DFT results

crystal  space group  functional  remark  result
Rb4Li4TeSe3  No. 107  WC  doubtful  directional harmonic mean hole mass ⟨1/mh*⟩⁻¹ 0.877 mₑ
CsLiO  No. 129  DFT-PBEsol  doubtful  directional harmonic mean hole mass ⟨1/mh*⟩⁻¹ 1.936 mₑ
Rb2TlKH4  No. 65  DFT-r2SCAN  -  directional harmonic mean hole mass ⟨1/mh*⟩⁻¹ 1.072 mₑ
Al3GaP2Sb2  No. 6  TM  -  directional harmonic mean hole mass ⟨1/mh*⟩⁻¹ 0.307 mₑ; mixing energy relative to Al2PSb and Ga2PSb in the Pmc21 structure 0.434 meV atom⁻¹
Ba2LaFeO6  No. 225  DFT-PBEsol  not the ground state; doubtful  directional harmonic mean hole mass ⟨1/mh*⟩⁻¹ 1.722 mₑ
BaSrSi  No. 216  HSE12  doubtful  directional harmonic mean hole mass ⟨1/mh*⟩⁻¹ 0.616 mₑ
Na2SiGeH6  No. 6  DFT-PBEsol  -  directional harmonic mean hole mass ⟨1/mh*⟩⁻¹ 0.754 mₑ; VRH shear modulus G 9.82 GPa; Young's modulus (Voigt–Reuss–Hill average) 24.51 GPa; VRH Poisson's ratio 0.248; longitudinal wave velocity of the polycrystalline aggregate 3.843 km/s
LaLu4AgS8  No. 160  DFT-PBEsol  -  directional harmonic mean hole mass ⟨1/mh*⟩⁻¹ 0.888 mₑ; VRH shear modulus G 19.01 GPa; Young's modulus (Voigt–Reuss–Hill average) 52.01 GPa; c11 89.94 GPa; c12 47.93 GPa
KAlSi  No. 187  DFT (LDA)  doubtful: the gap is so narrow that the bands may be inverted  directional harmonic mean hole mass ⟨1/mh*⟩⁻¹ 0.446 mₑ
CdZn3S2Se2  No. 160  DFT (LDA)  -  directional harmonic mean hole mass ⟨1/mh*⟩⁻¹ 0.296 mₑ
Mg4HgZnO6  P-3m1  mBJ  -  directional harmonic mean hole mass ⟨1/mh*⟩⁻¹ 1.815 mₑ; median optical transition energy 10.24 eV
TlCdInCl6  No. 149  TASK  -  directional harmonic mean hole mass ⟨1/mh*⟩⁻¹ 1.006 mₑ
Rb2ThPbS4  P2/m  DFT-PBEsol  -  directional harmonic mean hole mass ⟨1/mh*⟩⁻¹ 0.572 mₑ; VRH shear modulus G 21.89 GPa; Young's modulus (Voigt–Reuss–Hill average) 55.51 GPa; VRH Poisson's ratio 0.268; longitudinal wave velocity of the polycrystalline aggregate 3.631 km/s; vt (polycrystal) 2.045 km/s
CaMoS4  No. 88  MS2  -  directional harmonic mean hole mass ⟨1/mh*⟩⁻¹ 1.084 mₑ
Al5As2Sb3  No. 119  MS0  -  directional harmonic mean hole mass ⟨1/mh*⟩⁻¹ 0.240 mₑ
Sr3SnO4  Amm2  DFT (LDA)  -  directional harmonic mean hole mass ⟨1/mh*⟩⁻¹ 0.506 mₑ
MgCdSi2S6  R3  mBEEF  -  directional harmonic mean hole mass ⟨1/mh*⟩⁻¹ 0.735 mₑ; mixing energy relative to MgSiS3 and CdSiS3 in the R-3 structure 6.539 meV atom⁻¹
Ca2SnTe3  No. 71  DFT-PBEsol  doubtful  directional harmonic mean hole mass ⟨1/mh*⟩⁻¹ 0.300 mₑ
Ag2PbSiS2Se2  No. 5  DFT-r2SCAN  -  directional harmonic mean hole mass ⟨1/mh*⟩⁻¹ 0.552 mₑ; VRH shear modulus G 13.30 GPa; Young's modulus (Voigt–Reuss–Hill average) 35.72 GPa; VRH Poisson's ratio 0.343; longitudinal wave velocity of the polycrystalline aggregate 3.090 km/s
SbAsSe3  No. 12  rVV10  doubtful: the gap is so narrow that the bands may be inverted  directional harmonic mean hole mass ⟨1/mh*⟩⁻¹ 0.207 mₑ
Pb5SSe2Te2  No. 160  DFT-r2SCAN  -  directional harmonic mean hole mass ⟨1/mh*⟩⁻¹ 0.157 mₑ
Si3Ge2Sn  No. 44  DFT-r2SCAN  -  directional harmonic mean hole mass ⟨1/mh*⟩⁻¹ 0.142 mₑ
YBiO2I2  No. 99  MS2  -  directional harmonic mean hole mass ⟨1/mh*⟩⁻¹ 0.647 mₑ
Mg2AlIn3Se8  R-3m  r2SCAN+D3(BJ)  -  directional harmonic mean hole mass ⟨1/mh*⟩⁻¹ 0.608 mₑ
Mg2CdSnS4  No. 160  SG4  -  directional harmonic mean hole mass ⟨1/mh*⟩⁻¹ 0.673 mₑ
Y2Si2Se7  No. 12  DFT (LDA)  doubtful: the gap is so narrow that the bands may be inverted  directional harmonic mean hole mass ⟨1/mh*⟩⁻¹ 0.386 mₑ
Sc2InYN4  No. 166  optB86b-vdW  -  directional harmonic mean hole mass ⟨1/mh*⟩⁻¹ 0.417 mₑ
ScBiO4  No. 65  DFT-PBEsol  doubtful: the gap is so narrow that the bands may be inverted  directional harmonic mean hole mass ⟨1/mh*⟩⁻¹ 1.598 mₑ
PoAlGaSe4  No. 82  DFT-r2SCAN  -  directional harmonic mean hole mass ⟨1/mh*⟩⁻¹ 0.833 mₑ
magnesium germanium nitride  No. 122  DFT-r2SCAN  -  directional harmonic mean hole mass ⟨1/mh*⟩⁻¹ 0.590 mₑ
TiSn3S8  No. 166  GAM  doubtful  directional harmonic mean hole mass ⟨1/mh*⟩⁻¹ 1.734 mₑ
ScSbSeTe2  No. 12  r2SCAN+rVV10  -  directional harmonic mean hole mass ⟨1/mh*⟩⁻¹ 0.392 mₑ